DFT results

Crystal  Symmetry  Functional  Magnetization M [Bohr magnetons per atom]
intermetallic Ni₂Pt₃Au  P4/mmm, no. 123  r²SCAN  0.49
Ca5Ga2As  I4/mcm  r²SCAN  0.10
Ba₃Ir₂O₉ (barium iridium oxide)  R3̄c, no. 167  r²SCAN  0.00
intermetallic Sc₁₂Cu₅Sn  Immm, no. 71  r²SCAN  0.03
NiInTeO₆  P4₂nm, no. 102  r2SCAN+U  0.00
Mg₃₀CoHfO₃₂ (magnesium cobalt hafnium oxide)  P4/mmm, no. 123  r2SCAN+U  0.05
intermetallic MoNi₄Rh  C2/m, no. 12  r²SCAN  0.29
ZrTiSb (zirconium titanium antimonide)  Pnma, no. 62  r²SCAN  0.00
Cs₂Pd₃ScF₁₂ (cesium palladium scandium fluoride)  R3̄m, no. 166  r²SCAN  0.00
Cu₂RhTeO₆  P1̄, no. 2  r2SCAN+U  0.10
Co₂PdSn₄Se₁₂ (cobalt palladium tin selenide)  C2/m, no. 12  r2SCAN+rVV10  0.00
CuP₂TeO₈  P2₁/m, no. 11  r2SCAN+U  0.00